First-principles data

When interstitial Mo in monoclinic ZrO2 [P21/c] is calculated with r2SCAN (remark: this charge state isn't settled), the molybdenum Bader net charge at a total defect charge of +4 is 2.17 e and the molybdenum Bader net charge at a total defect charge of +2 is 1.49 e.
When Mo in an interstitial position in Ge (germanium) is calculated with r2SCAN (remark: this charge state isn't settled), the molybdenum Bader net charge at a total defect charge of 0 is 0.36 e.